DFT results

Task: estimate the DFT (PBE) result for the (11-20) surface of CdZnO2 (P3m1) (5.2 Å film).
Answer: electron affinity χ 4.69 eV